interstitial H near the interface of nitrided SiO2 on 4H-SiC(11-20) (1.5 Å into the 4H-SiC from interface 2, bonded to 1 N at charge +1, bonded to 2 Si at charge -1) was studied in DFT (r2SCAN) (remark: one site in one model; its depth differs with its charge; the same calculation in HSE06 missed its lab check), where its effective Hubbard correlation energy U of the defect at charge 0 equals 0.39 eV.
Within TASK, near-interface oxygen vacancy in a-Al2O3/a-InGaZnO4 (3.9 Å deep in the a-InGaZnO4 layer measured from interface 2, bonded to 3 Ga and 1 Zn) (remark: one site in one model; not converged with the cell's size; an unsure charge correction; a lower structure may be missing; the same calculation in HSE06 missed its lab check) is found to have an effective Hubbard correlation energy U of the defect at charge +1 of -1.11 eV.
near-interface oxygen vacancy in a-Al2O3/a-In3GaZn2O8 (5.4 Å deep in the a-In3GaZn2O8 layer measured from interface 1, bonded to 3 In and 1 Zn) was studied in hybrid DFT (HSE06) (remark: one site in one model; a nearby site is lower; a lower state of another sort isn't counted; not converged with the cell's size; a charge may be bound only by the small cell; a lower structure may be missing; this method missed its lab check), where its effective Hubbard correlation energy U of the defect at charge +1 equals -0.12 eV.
Within HISS, interstitial H near the interface of amorphous HfO2 on amorphous SiO2 (3.8 Å into the amorphous HfO2 from interface 1, bonded to 1 O at charge +1, bonded to 3 Hf at charge -1) (remark: one site in one model; the same calculation in HSE06 missed its lab check) is found to have an effective Hubbard correlation energy U of the defect at charge 0 of -4.19 eV.
Within DD-PBE0, N on O's site in amorphous In-Ga-Zn oxide (In:Ga:Zn = 5:1:6) (at an O site originally bonded to Zn at 1.97 Å, In at 2.05 Å, In at 2.12 Å, Zn at 2.33 Å) (remark: a learned potential made the glass; not checked against measurements, and a related check on crystals missed; a single hole may be bound too weakly; one site in one model) is found to have a defect correlation energy U_eff of -0.06 eV.
Within DD-PBE0, interstitial oxygen in amorphous indium gallium oxide (In:Ga = 3:1) (site with a peroxide configuration at q = 0, O–Ga = 1.90 Å and O–In = 2.24, 2.45 Å on one O, O–In = 2.18, 2.28 Å on the other) (remark: a learned potential made the glass; not checked against measurements, and a related check on crystals missed; a single hole may be bound too weakly; one site in one model) is found to have a defect correlation energy U_eff of -1.24 eV.
Within hybrid DFT (HSE06), a Si dangling bond (backed by three Si, a centre of the Pb family) near the interface of SiO2 layer on Si(111) (1.1 Å from interface 1 on the Si side) (remark: one site in one model; this method failed its lab check) is found to have an effective Hubbard correlation energy U of the defect at charge 0 of 0.92 eV.
N on O's site in amorphous InGaZnO4 (cooled at 3 K/ps) (at an O site originally bonded to Ga at 1.89 Å, Ga at 1.89 Å, Ga at 1.92 Å) was studied in HISS (remark: a learned potential made the glass; not checked against measurements, and a related check on crystals missed; a single hole may be bound too weakly; one site in one model; includes a lasting rearrangement of the glass), where its defect correlation energy U_eff equals -0.42 eV.
a Si vacancy near the interface of coherently strained Si0.5Ge0.5 on a Si(001) substrate (2.1 Å from interface 1 on the Si0.5Ge0.5 side, at a site with 2 Ge and 2 Si nearest neighbours) was studied in TASK (remark: one site in one model; a nearby site is lower; a lower state of another sort isn't counted; the same calculation in HSE06 missed its lab check), where its effective Hubbard correlation energy U of the defect at charge -1 equals 0.02 eV.
Within HISS, interstitial oxygen in amorphous gallium zinc oxide (Ga:Zn = 1:5) (site whose q = 0 relaxed structure is a peroxide, cation distances 1.93 Å (Zn) and 1.95 Å (Zn) for one O, 1.95 Å (Zn) and 1.98 Å (Ga) for the other) (remark: a learned potential made the glass; not checked against measurements, and a related check on crystals missed; a single hole may be bound too weakly; one site in one model) is found to have a defect correlation energy U_eff of -1.47 eV.
Within HISS, a Si DB backed by three Si atoms near the Si(001)/HfSiO4 interface (interface 1 (HfSiO4 on the upper Si(001) face), 0.7 Å into the Si) (remark: one site in one model; the same calculation in HSE06 failed its lab check) is found to have an effective Hubbard correlation energy U of the defect at charge 0 of 1.05 eV.
a hole-induced peroxide defect (self-trapped holes, net charge +2) in amorphous In-Ga-Zn oxide of atomic ratio In:Ga:Zn = 2:1:1 (localized within a few Å of a VBM O site, initially with d(O–Zn) = 1.92, 1.98, 2.09 Å and d(O–In) = 2.13 Å) was studied in HISS (remark: a learned potential made the glass; not checked against measurements, and a related check on crystals missed; a single hole may be bound too weakly; one site in one model), where its defect correlation energy U_eff equals -0.70 eV.
the N dopant at the O site of amorphous In-Zn-O with cation ratio In:Zn = 1:3 (at an O site with original bond lengths of 1.96, 1.96 and 1.99 Å (Zn–O) and 2.18 Å (In–O)) was studied in DFT (r2SCAN) (remark: a learned potential made the glass; not checked against measurements, and a related check on crystals missed; a single hole may be bound too weakly; one site in one model; may include the glass's own relaxation; in a larger cell the conduction band may take its electrons), where its defect correlation energy U_eff equals 0.62 eV.
Within DFT (r2SCAN), an O vacancy near the SiO2/polar-GaN interfaces (2.7 Å into amorphous SiO2 from interface 2 (N face, (000-1), of GaN), site bonded to 2 Si) (remark: one site in one model; not converged with the cell's size; the same calculation in HSE06 missed its lab check) is found to have an effective Hubbard correlation energy U of the defect at charge +1 of -1.38 eV.
Within DFT (r2SCAN), extra H atom at an interstitial site near the amorphous Al2O3/amorphous SiO2 interface (2.5 Å deep in the amorphous Al2O3 measured from interface #2, number of bonds: 1 to O for charge +1 e, 2 to Al for charge -1 e) (remark: one site in one model; its depth differs with its charge; the same calculation in HSE06 missed its lab check) is found to have an effective Hubbard correlation energy U of the defect at charge 0 of -2.94 eV.
Within hybrid DFT (HSE06), a Si vacancy near the interface of Si3N4 on Si(001) (9.3 Å into the Si from interface 2, at a site bonded to 4 Si) (remark: one site in one model; a nearby site is lower; a lower state of another sort isn't counted; the defect moves or rebonds away from this site; this method missed its lab check) is found to have an effective Hubbard correlation energy U of the defect at charge 0 of 0.57 eV and an effective Hubbard correlation energy U of the defect at charge -1 of 0.23 eV.